Computed values

According to ωB97M-V//ωB97X-D3(BJ), gaseous As(OMe) (name: methoxoarsenic) has a As 4p share of the extra electron's orbital in the relaxed anion of 94 % and a root-mean-square radius of the extra electron's orbital in the relaxed anion of 1.9 Å.

At the ωB97M-V//ωB97X-D3(BJ) level, gaseous AsO(OH) (name: hydroxooxoarsenic) shows a As 4p share of the extra electron's orbital in the relaxed anion of 67 %, a O 2p share of the extra electron's orbital in the relaxed anion of 28 %, a share of the extra electron's orbital in the relaxed anion that lies outside the free atoms' occupied shells of 5 % and a root-mean-square radius of the extra electron's orbital in the relaxed anion of 1.8 Å.

According to ωB97M-V//ωB97X-D3(BJ), gaseous AsMe (name: methylarsenic) has a As 4p share of the extra electron's orbital in the relaxed anion of 95 % and a root-mean-square radius of the extra electron's orbital in the relaxed anion of 1.9 Å.

According to ωB97M-V//ωB97X-D3(BJ), gaseous As(SH)2 (name: bis(sulfanyl)arsenic) has a As 4p share of the extra electron's orbital in the relaxed anion of 90 %, a H 1s share of the extra electron's orbital in the relaxed anion of 5 % and a root-mean-square radius of the extra electron's orbital in the relaxed anion of 1.8 Å.

According to ωB97M-V//ωB97X-D3(BJ), gaseous AsH2(SMe) (name: (methanethiolato)arsine) has a As 4p share of the extra electron's orbital in the relaxed anion of 57 %, a S 3p share of the extra electron's orbital in the relaxed anion of 36 %, a share of the extra electron's orbital in the relaxed anion that lies outside the free atoms' occupied shells of 4 % and a root-mean-square radius of the extra electron's orbital in the relaxed anion of 2.4 Å.

At the ωB97M-V//ωB97X-D3(BJ) level, gaseous AsF2 (name: arsenic difluoride) shows a As 4p share of the extra electron's orbital in the relaxed anion of 88 %, a F 2p share of the extra electron's orbital in the relaxed anion of 10 % and a root-mean-square radius of the extra electron's orbital in the relaxed anion of 1.7 Å.

At the ωB97M-V//ωB97X-D3(BJ) level, gaseous AsCl2 (name: arsenic dichloride) (remark: a ground state's spin is unsure) shows a As 4p share of the extra electron's orbital in the relaxed anion of 86 %, a Cl 3p share of the extra electron's orbital in the relaxed anion of 13 % and a root-mean-square radius of the extra electron's orbital in the relaxed anion of 1.8 Å.

At the ωB97M-V//ωB97X-D3(BJ) level, gaseous AsCl2Br (name: bromodichloroarsine) shows a As 4p share of the extra electron's orbital in the relaxed anion of 70 %, a Cl 3p share of the extra electron's orbital in the relaxed anion of 18 %, a Br 4p share of the extra electron's orbital in the relaxed anion of 11 % and a root-mean-square radius of the extra electron's orbital in the relaxed anion of 1.9 Å.

At the ωB97M-V//ωB97X-D3(BJ) level, gaseous As(SiH3)2 (name: bis(silyl)arsenic) shows a As 4p share of the extra electron's orbital in the relaxed anion of 84 %, a H 1s share of the extra electron's orbital in the relaxed anion of 11 % and a root-mean-square radius of the extra electron's orbital in the relaxed anion of 1.9 Å.

At the ωB97M-V//ωB97X-D3(BJ) level, gaseous AsCl (name: arsenic monochloride) shows a As 4p share of the extra electron's orbital in the relaxed anion of 92 %, a Cl 3p share of the extra electron's orbital in the relaxed anion of 6 % and a root-mean-square radius of the extra electron's orbital in the relaxed anion of 1.8 Å.

At the ωB97M-V//ωB97X-D3(BJ) level, gaseous As(NMe2)2 (name: bis(dimethylamido)arsenic) shows a As 4p share of the extra electron's orbital in the relaxed anion of 94 % and a root-mean-square radius of the extra electron's orbital in the relaxed anion of 1.8 Å.

At the ωB97M-V//ωB97X-D3(BJ) level, gaseous AsI3 (name: arsenic triiodide) shows a As 4p share of the extra electron's orbital in the relaxed anion of 55 %, a I 5p share of the extra electron's orbital in the relaxed anion of 40 % and a root-mean-square radius of the extra electron's orbital in the relaxed anion of 2.4 Å.

According to ωB97M-V//ωB97X-D3(BJ), gaseous As(SH) (name: (sulfanyl)arsenic) has a As 4p share of the extra electron's orbital in the relaxed anion of 94 % and a root-mean-square radius of the extra electron's orbital in the relaxed anion of 1.8 Å.

At the ωB97M-V//ωB97X-D3(BJ) level, gaseous As4 (name: tetraarsenic) shows a As 4p share of the extra electron's orbital in the relaxed anion of 96 % and a root-mean-square radius of the extra electron's orbital in the relaxed anion of 2.5 Å.

According to ωB97M-V//ωB97X-D3(BJ), gaseous AsH(OH) (name: hydrido(hydroxo)arsenic) has a As 4p share of the extra electron's orbital in the relaxed anion of 95 % and a root-mean-square radius of the extra electron's orbital in the relaxed anion of 1.8 Å.

According to ωB97M-V//ωB97X-D3(BJ), gaseous AsN (name: arsenic mononitride) has a As 4p share of the extra electron's orbital in the relaxed anion of 56 %, a N 2p share of the extra electron's orbital in the relaxed anion of 37 %, a share of the extra electron's orbital in the relaxed anion that lies outside the free atoms' occupied shells of 7 % and a root-mean-square radius of the extra electron's orbital in the relaxed anion of 2.0 Å.